Ru(butadiene)(ethylbenzene)/HCOOH thermal ALD process for Ru on Ru(10-11), doses: 10 Pa for 2 s then 100 Pa for 10 s, with 5 s purges, PhEt: ethylbenzene by a mean-field microkinetic model on optB88-vdW//rev-vdW-DF2 (worse than guessing on published processes) (remark: this model missed its lab check; the precursor already loosens a ligand as it lands; the model has no sink for the precursor's carbon, so any that stays limits growth) => low-temperature edge of the ALD window for temperatures scanned from 50 to 400 °C 275 °C
thermal rhodium ALD on Rh(111) (pulse sequence: CpRh(CH2=CHCH=CH2) → NH<sub>3</sub> → H<sub>2</sub>), doses: 10 Pa for 2 s then 100 Pa for 10 s then 100 Pa for 10 s, with 5 s purges by a mean-field microkinetic model on rev-vdW-DF2 (worse than guessing on published processes) (remark: this model missed its lab check; the precursor already loosens a ligand as it lands; the model has no sink for the precursor's carbon, so any that stays limits growth; the precursor may go on decomposing, so the real window may end far lower; the film may be impure; the window has gaps) => low-temperature edge of the ALD window for temperatures scanned from 50 to 400 °C 175 °C
thermal ALD of Ir on Ir(100) from Ir(C2H4)2(acac), then O2, then H2, doses: 10 Pa for 2 s then 100 Pa for 10 s then 100 Pa for 10 s, with 5 s purges, acac: acetylacetonate by a mean-field microkinetic model on rev-vdW-DF2 (worse than guessing on published processes) (remark: this model missed its lab check; the precursor already loosens a ligand as it lands; the model has no sink for the precursor's carbon, so any that stays limits growth; the precursor may go on decomposing, so the real window may end far lower; the film may be impure) => low-temperature edge of the ALD window for temperatures scanned from 50 to 400 °C 100 °C